Simulation summary

Task: estimate the non-SCC DFTB (tight binding) result for rhombohedral Si5C3 (space group R3m, No. 160) (+2% uniaxial strain along [0001]) (remark: doubtful: it relaxed to a cell whose proportions differ from the given one's by over 8%).
Answer: energy relative to the unstrained cell 6.338 meV/atom and uniaxial stress, positive in tension 6.743 GPa

Task: estimate the MACE-MPA-0+D3(BJ) (machine-learned potential) result for rhombohedral MgCdZn3S5 (space group R3m, No. 160).
Answer: lowest optical phonon at the zone centre (negative if imaginary) 29.86 cm⁻¹

Q: What does r2SCAN meta-GGA give for rhombohedral YAuO2 (space group R-3m, No. 166) (remark: without LO-TO splitting)?
A: The highest zone-center phonon frequency is 658 cm-1.

Q: What does r2SCAN meta-GGA give for tetragonal Al5P4Sb (space group I-4, No. 82) (-3% biaxial strain in the (001) plane)?
A: The computed smallest direct gap is 1.691 eV.

Task: estimate the r2SCAN meta-GGA result for trigonal LaTiTaO6 (space group P-31c, No. 163) (-0.5% biaxial strain in the (0001) plane).
Answer: static dielectric constant 31.2
Experimentally, unstrained LaTiTaO6 (aeschynite, Pnma) has a static permittivity of 24.4 (ceramic, at microwave frequency).

Task: estimate the PBEsol+SOC result for cubic YScIrZn (space group F-43m, No. 216).
Answer: formation energy -0.62 eV/atom

Q: What does DFT (PBEsol) give for rhombohedral PbMgC2O6 (space group R-3, No. 148) (on the lattice of BaMgC2O6)?
A: The lowest optical phonon at the zone centre (negative if imaginary) is 77.68 cm⁻¹.

Task: estimate the r2SCAN meta-GGA result for Cs4BeSb2 (space group R-3m) (remark: without LO-TO splitting).
Answer: highest zone-center phonon frequency 708 cm-1

Task: estimate the r2SCAN meta-GGA result for rhombohedral Zn3Sc2O6 (space group R3m, No. 160).
Answer: density 4.750 g/cm³, mean distance to the nearest neighbour 1.980 Å, lattice constant a 3.330 Å, lattice constant c 41.72 Å and mean distance from the Sc site to its first shell of neighbours 2.091 Å

Task: estimate the mTASK result for monoclinic BaSrZnB2O6 (space group Cm, No. 8).
Answer: computed smallest direct gap 5.906 eV

Q: What does DFT (PBEsol) give for orthorhombic CaMgAuAl (space group Cmc2_1, No. 36)?
A: The lowest optical phonon at the zone centre (negative if imaginary) is 66.53 cm⁻¹, the electron-phonon coupling constant λ is 0.279 and the electrons' mean free path at 300 K is 10.60 nm.

Q: What does PBEsol+U give for cubic aluminum vanadate (AlVO4) (space group F-43m, No. 216)?
A: The computed band gap is 3.43 eV.

Q: What does DFT (PBEsol) give for monoclinic Y2AlInO6 (space group P2_1/c, No. 14)?
A: The bulk modulus is 183 GPa.

Task: estimate the DFT (PBEsol) result for ScZn3GaSe6 (space group R3m).
Answer: lowest optical phonon at the zone centre (negative if imaginary) 26.25 cm⁻¹

Q: What does SevenNet-0 (machine-learned potential) give for MgHfAu2 (space group Fm-3m) (on the lattice of MgHfPd2) (remark: without LO-TO splitting)?
A: The highest zone-center phonon frequency is 228 cm-1.

Task: estimate the r2SCAN-L result for tetragonal Rb2NaLiSe2 (space group P-4m2, No. 115).
Answer: mean electron effective mass 0.28 m_e

Task: estimate the r2SCAN meta-GGA result for tetragonal Ca4PbO5 (space group I4/m, No. 87).
Answer: lowest optical phonon at the zone centre (negative if imaginary) -79.55 cm⁻¹

Task: estimate the r2SCAN meta-GGA result for tetragonal MgCd4O5 (space group I-4, No. 82) (-2.25% uniaxial strain along [001], other dimensions held).
Answer: energy relative to the unstrained cell 3.054 meV/atom and uniaxial stress, positive in tension -2.863 GPa

Task: estimate the WC result for hexagonal YPdAl (space group P-62m, No. 189) (remark: doubtful: the average over energy may be far from the value at the Fermi level itself, and can even change the other way).
Answer: density of states within about 0.2 eV of the Fermi level 0.688 states/eV per atom

Q: What does r2SCAN meta-GGA give for tetragonal YTeBr (space group P4/nmm, No. 129) (on the lattice of YTeCl)?
A: The mean distance to the nearest neighbour is 3.001 Å and the mean distance from the Br site to its 8 nearest neighbours is 3.024 Å.

Task: estimate the SCAN+rVV10 result for orthorhombic ZrRhPdCu (space group Pmmm, No. 47).
Answer: density of states within about 0.2 eV of the Fermi level 0.197 states/eV per atom and mean Fermi velocity 3.997 10⁵ m/s

Task: estimate the PET-OMat-S (machine-learned potential) result for tetragonal Rh6CuNiAl4 (space group I4/mmm, No. 139) (-2.25% biaxial strain in the (100) plane) (remark: without LO-TO splitting).
Answer: highest zone-center phonon frequency 376 cm-1

Q: What does DFT (PBEsol) give for rhombohedral barium hexafluorostannate (BaSnF6) (space group R-3m, No. 166)?
A: The formation energy is -3.09 eV/atom.

Q: What does r2SCAN+SOC give for tetragonal Hf3TiTa4Ge4 (space group I4mm, No. 107)?
A: The volume is 17.9 Å³/atom.